{"compound": "SiO2 (amorphous, dried, strained and exposed Si, free OH: 1.4/nm²)", "system": "O atom (bonded to C and Si, and to Si of the surface) of intact adsorbed Si(OEt)4, areal coverage of 0.69 per square nanometer", "method": "r2SCAN on r2SCAN+rVV10 geometries", "remark": "one small patch, and a learned potential made the glass; the surface is metastable, as it has a lower form; at best metastable, as a reacted form is lower", "atoms-in-molecules (AIM) charge on O in the ground state [e]": -1.43, "O Bader charge (core-hole state, incl. hole charge) [e]": -0.84, "adsorbate's uptake of Bader electrons in response to core ionisation (overstates the charge transfer)": 0.12}
{"compound": "WSi2", "space_group": "I4/mmm, tetragonal", "system": "vacancy-assisted beryllium migration, substitutional on the Si site, paired with V_Si", "method": "PBEsol on r2SCAN geometries", "remark": "not checked against measurements; activation energies built on it missed their lab check", "migration energy in the (001) plane [eV]": 0.70, "E_m (3D), upper bound [eV]": 1.52, "highest saddle-point energy for solute jumps, relative to the most stable solute–vacancy pair [eV]": 0.70}
{"compound": "gas-phase dissociation CoCp(thf)⁺ → Co(thf)⁺ + Cp", "system": "thf: tetrahydrofuran", "method": "ωB97M-V//ωB97X-D3(BJ)", "remark": "not checked against measurements", "energy of dissociation at 0 K [eV]": 3.55}
{"compound": "amorphous oxide with a metal composition of In:Ga:Zn = 3:2:1", "system": "Ga atom (bonded to 4 O; 3.15 Å from the defect) at interstitial H (charge -1; as H on metal; nearest metals Zn at 1.8 Å, In at 1.9 Å, Ga at 2.6 Å, Ga at 3.0 Å and In at 3.0 Å)", "method": "LAK on r2SCAN geometries", "remark": "such values missed their lab check; a learned potential made the glass; usually not the lowest form at this charge", "⁷¹Ga quadrupolar coupling constant C_Q [MHz]": -11.7}
{"compound": "Ce-doped polar orthorhombic Hf0.5Zr0.5O2 (Pca2₁) with Ce on 6.25% of cation sites", "system": "(001) layer under equibiaxial strain of +3%, one Hf15Zr15Ce2O64 special quasi-random cell, domain-wall-free switching through Pbcm with oxygen displaced across the cation layers", "method": "DFT (r2SCAN)", "remark": "not checked against measurements", "ΔE_sw (switching barrier) [meV per formula unit]": 182.8, "energy of the switched state referenced to the as-built state, dopants staying on the same sites [meV per formula unit]": 0.3, "P_s = ΔP/2 along the c axis [μC/cm2]": 78.2}
{"compound": "h-BN", "space_group": "P6_3/mmc, hexagonal", "system": "V(N)-B(N) pair, experimental lattice parameters, q = 0, S = 1/2, approximately Cs symmetry", "method": "PBEsol on HSE06 geometries", "total boron spin population [electrons]": 0.81, "total nitrogen spin population [electrons]": 0.19}
{"compound": "amorphous In-Ga-Zn oxide (In:Ga:Zn = 1:1:2)", "system": "O atom (bonded to 2 Ga and 1 Zn; 3.74 Å from the defect) at interstitial H (charge -1; as H on metal; nearest metals Ga at 1.6 Å, In at 2.2 Å, Zn at 2.6 Å, Zn at 2.7 Å and Ga at 3.6 Å)", "method": "HSE06 on r2SCAN geometries", "remark": "such values missed their lab check; a learned potential made the glass; usually not the lowest form at this charge; includes a lasting rearrangement of the glass", "¹⁷O quadrupolar coupling constant C_Q [MHz]": 4.26}
{"compound": "gaseous FeOBr", "system": "name: bromooxoiron", "method": "binary-encounter-Bethe (BEB) theory on G0W0 levels//ωB97X-D3(BJ)", "remark": "not checked against measurements", "maximum total electron ionization cross section σ_max [Å²]": 8.89, "peak position of the electron-impact ionization cross section [eV]": 82}
{"compound": "Y2Si2O7 in the amorphous state", "system": "reaction Si-O + NH3 → Si-NH2 + H-O of one molecule with one Si-O bond, for one 1.61 Å Si–O bond chosen for a low-energy transition state, attacked Si bonded to 4 O, leaving O bonded to 1 Si and 2 Y at 88° and 141° to that bond", "method": "r2SCAN on r2SCAN+rVV10 geometries", "remark": "the same calculation in r2SCAN+rVV10 missed its lab check on reaction energies; a learned potential made the glass; other bonds change too; the search is unsure in glasses with a metal; the attacked bond doesn't fully break", "energy of reaction from the separated gas molecule and glass, negative when energetically favored [eV]": 0.37}
{"compound": "Zr(NMe2)4 adsorbed on 4H-SiC(0001), with one H on each top Si atom", "system": "undissociated, 1.02 molecules/nm²", "method": "HSE06-D3//r2SCAN+rVV10", "remark": "not checked against measurements", "energy of adsorption, negative when adsorption is favorable [eV]": -0.84}
{"compound": "Cu2O", "space_group": "Pn-3m, cubic", "system": "N(O)-Cl(O) pair, q = 0", "method": "DFT (r2SCAN)", "remark": "such values missed their lab check", "O 1s initial-state CLS (binding-energy scale, perfect-crystal reference) of one atom at a distance of 2.3 Å from the defect centre [eV]": -0.34, "O 1s initial-state CLS (binding-energy scale, perfect-crystal reference) of one atom at a distance of 4.7 Å from the defect centre [eV]": -0.17}
{"compound": "a-In-Zn-O (cation ratio In:Zn = 5:1)", "system": "O atom (neighbours In at 2.02 Å (which has 5 O), In at 2.09 Å (5 O), In at 2.10 Å (3 O); 2.88 Å from the defect) at an O vacancy (charge 0; the missing O was bonded to 1 In and 2 Zn; nearest metals In at 1.7 Å, Zn at 1.7 Å, Zn at 2.6 Å, In at 3.5 Å and In at 3.6 Å)", "method": "LAK with a full core hole on r2SCAN geometries", "remark": "such values missed their lab check; a learned potential made the glass", "defect-induced shift of the same atom's O K-edge onset [eV]": -0.12, "O K-edge absorption centroid shift relative to the same atom without the defect [eV]": -0.15}
{"compound": "beta-Ga2O3", "space_group": "C2/m", "system": "Ca on Ga's site next to Zr on Ga's site, charge +1, spin 1/2, on the Ga site with 6 O at a mean 2.00 Å and the Ga site with 6 O at a mean 2.00 Å, about C1 symmetry, nucleus: Zr with 6 O at 1.96 to 2.18 Å, part of the defect, 5.15 Å from the atom with the most spin", "method": "PBEsol on HSE06 geometries", "⁹¹Zr quadrupole coupling constant C_Q [MHz]": 11.6, "atomic spin population (Voronoi partitioning) [electrons]": 0.000}
{"compound": "a-Ga-Zn-O (cation ratio Ga:Zn = 2:1)", "system": "O atom (neighbours Ga at 1.97 Å (which has 4 O), Zn at 1.97 Å (4 O), Zn at 2.10 Å (4 O), Zn at 2.11 Å (4 O); 3.89 Å from the defect) at an O vacancy (charge 0; the missing O was bonded to 3 Ga; nearest metals Ga at 1.6 Å, Ga at 1.7 Å, Zn at 3.4 Å, Zn at 3.4 Å and Ga at 3.5 Å)", "method": "LAK on r2SCAN geometries", "remark": "such values missed their lab check; a learned potential made the glass; includes a lasting rearrangement of the glass; the sign means little, as η is near 1", "¹⁷O quadrupolar coupling constant C_Q [MHz]": 3.36, "electric-field-gradient (EFG) asymmetry η": 0.93}
{"compound": "surface reaction N2H4(ads) → 2 NH2(ads) on Ir(211) with CH2CHCH2 preadsorbed at a coverage of 1.8 nm⁻²", "system": "periodic surface cell of 1.09 square nanometres", "method": "rev-vdW-DF2", "remark": "not checked against measurements", "ΔE_rxn (species adsorbed separately) [eV]": -2.49}
{"compound": "a-In-Ga-O (cation ratio In:Ga = 2:1)", "system": "In atom (bonded to 6 O; to 5 O without the defect; 2.62 Å from the defect) at an O vacancy holding two H (charge 0; as two H on metals; the missing O was bonded to 2 In and 2 Ga; nearest metals In at 1.9 Å, Ga at 2.1 Å, In at 2.1 Å, Ga at 2.9 Å and Ga at 3.4 Å)", "method": "DFT (r2SCAN)", "remark": "not checked against measurements; a learned potential made the glass; includes a lasting rearrangement of the glass; with the core hole its sign may differ", "initial-state indium 1s core-electron binding energy minus its mean value in the film without defects [eV]": -0.36, "In 1s BE shift (initial state only, same atom, defective minus pristine) [eV]": -0.19}
{"compound": "the aqueous cleavage of the Si-O bond of Si(NH2)2(OH)-OSiH3 (a cluster model of silicon oxynitride) by H3PO4 with H3O⁺", "system": "3 further explicit waters, etchant at 1 mol/L, its parts already together, associative path", "method": "PBE0-D3(BJ)/SMD//B3LYP-D4", "remark": "this method missed its lab check", "Gibbs free energy change for forming the third intermediate (adduct) from the isolated reactants at 25 °C [kJ/mol]": -25.5, "free energy of the adduct INT4 relative to the isolated reactants at 25 °C [kJ/mol]": -86.6, "Gibbs energy of the fifth transition state relative to the separated reactants (Si-O forms, 25 °C) [kJ/mol]": -52.0, "relative Gibbs energy of intermediate 5 (adduct, 25 °C, separated reactants = 0) [kJ/mol]": -74.9, "relative free energy ΔG of the adduct intermediate Int6 at 25 °C with the separated reactants taken as zero [kJ/mol]": -74.4, "Gibbs free energy of intermediate 7 (adduct) relative to the separated reactants at 25 °C [kJ/mol]": -57.7}
{"compound": "water-solvated [Sr(C2H4NO2)(OH)(H2O)6] complex", "system": "distorted dodecahedral, singlet, ligand bound by 1 carboxyl O; ligand, in any protonation state: glycinate", "method": "B3LYP-D4/C-PCM with no outer waters", "Sr–O(carboxyl) distance [angstrom]": 2.608, "Sr–O(hydroxo) bond length [angstrom]": 2.572, "shortest Sr–O(water) distance [angstrom]": 2.573, "length of the longest strontium–water bond [angstrom]": 2.745}
{"compound": "amorphous In-Zn oxide (In:Zn = 1:5)", "system": "Zn atom (bonded to 4 O; 2.49 Å from the defect) at an O vacancy (charge 0; the missing O was bonded to 2 In and 2 Zn; nearest metals In at 1.5 Å, Zn at 2.0 Å, In at 2.5 Å, Zn at 2.5 Å and Zn at 3.3 Å)", "method": "LAK on r2SCAN geometries", "remark": "such values missed their lab check; a learned potential made the glass; includes a lasting rearrangement of the glass", "zinc-67 quadrupolar coupling C_Q [MHz]": 34.9}
{"compound": "wurtzite GaN with Sr on 25% of the cation sites and Si on 25% of the cation sites", "system": "stress-free, one quasi-random Ga24Sr12Si12N48 cell", "method": "hybrid DFT (HSE06)", "remark": "this method missed its lab check", "calculated energy band gap (counting any defect levels) [eV]": 2.02}
{"compound": "•N≡Ga2Al dangling bond with an added H, near the interface of Si3N4 on polar-face Al0.25Ga0.75N", "system": "1.1 Å inside Al0.25Ga0.75N from interface 2, Si3N4/Al0.25Ga0.75N on the (000-1) N face", "method": "hybrid DFT (HSE06)", "remark": "one site in one model; shallow levels aren't counted; a lower structure may be missing", "lowest-energy charge state over the entire Al0.25Ga0.75N bandgap [e]": 0.00}
{"compound": "the reaction PtF* → Pt* + F* on Pt(111)", "method": "harmonic transition-state theory on optB88-vdW//rev-vdW-DF2", "remark": "the same calculation in rev-vdW-DF2 missed its lab check on barriers", "log10 of the forward rate constant in s⁻¹ at 200 °C": 0.9, "log10 of the forward rate constant in s⁻¹ at 300 °C": 2.9, "log10 of the forward rate constant in s⁻¹ at 400 °C": 4.3, "base-10 logarithm of the per-site reverse rate constant in s⁻¹ at 300 °C and unit coverages": 11.0}
{"compound": "a-Al2O3/a-SiO2 stack", "system": "O atom (bonded to 3 Al at 1.71 to 1.84 Å; 2.3 Å from the defect's centre; 2.8 Å into the amorphous Al2O3 from the interface) at an O vacancy (charge +2; 2.6 Å into the amorphous Al2O3 from the interface) in a stack", "method": "r2SCAN ΔSCF on HSE06 geometries", "remark": "atoms' shifts narrowly missed their lab check; one small model of the interface; not converged with the cell's size", "O 1s binding energy shift relative to the average inside the defect-free amorphous Al2O3 [eV]": 2.90}
{"compound": "HfSiO4", "space_group": "I4_1/amd, tetragonal", "system": "Ti(Hf)-Si(Hf) pair, most stable geometry for each charge state", "method": "DFT (r2SCAN)", "remark": "not checked against measurements", "defect relaxation volume for q = 0 [Å^3]": -14.8, "biaxial strain coefficient of the formation energy, (001) plane, tensile strain positive, charge state q = 0 [meV/%]": 477, "rate of change of the formation energy with uniaxial-stress tensile strain along [100], q = 0, lowest value over orientations [meV/%]": 200, "dE_f/dε for uniaxial stress ∥ [100] (ε > 0 in tension, q = 0, max. over orientations) [meV/%]": 253}